DFT results

S diffusion along the Σ9 (221)[1-10] symmetric tilt grain boundary in fcc Ag
functional: RPBE
remark: the same calculation in r2SCAN missed its lab check; may depend on the cell's width
activation energy in the easiest direction minus the bulk's: -0.50 eV
activation energy in the easiest direction minus the bulk's, plus the segregation energy: -0.85 eV

O diffusion along the coincidence interface of Mo(110) with Ti-terminated TiN(111), lattices matched 14:13 by surface cells, in-plane rotation 0.8°, TiN lattice strained to fit by 0.2% and -2.7%
functional: r2SCAN meta-GGA
remark: this method missed its lab check; an idealized interface; the saddle lies below the minimum in this method, so it's no true barrier
activation energy in the easiest direction minus the bulk's: 1.77 eV
activation energy in the easiest direction minus the bulk's, plus the segregation energy: -1.58 eV

Pt diffusion along the Σ9 (221)[1-10] symmetric tilt grain boundary in fcc Cu
functional: r2SCAN meta-GGA
remark: this method missed its lab check; may depend on the cell's width
activation energy in the easiest direction minus the bulk's: -1.19 eV
activation energy in the easiest direction minus the bulk's, plus the segregation energy: -1.31 eV

Rh self-diffusion along the coincidence interface of Rh(111) with Ti(0001), 16:13 surface unit cells, twist angle 13.9°, in-plane strain in Ti of 1.6% and 1.6%
functional: r2SCAN meta-GGA
remark: this method missed its lab check; an idealized interface; metastable, as the host can rebuild around the defect; the defect probably lies lower away from the interface; a lower path may exist
activation energy in the easiest direction minus the bulk's: -0.62 eV

Mo self-diffusion along the Σ3 (112)[1-10] symmetric tilt grain boundary in bcc Mo
functional: r2SCAN meta-GGA
remark: this method missed its lab check; may depend on the cell's width
activation energy in the easiest direction minus the bulk's: -0.60 eV

in-plane diffusion of Cu in the Σ = 7 (321)[-111] symmetric tilt grain boundary of Au (fcc)
functional: RPBE
remark: the same calculation in r2SCAN missed its lab check; may depend on the cell's width
activation energy in the easiest direction minus the bulk's: -0.19 eV
activation energy in the easiest direction minus the bulk's, plus the segregation energy: -0.25 eV